DFT results

| Compound | Space group | Theory | Calculated energy band gap [eV] |
|---|---|---|---|
| Co$_{5}$Ge | P-3m1 | HSE06 | 0.00 |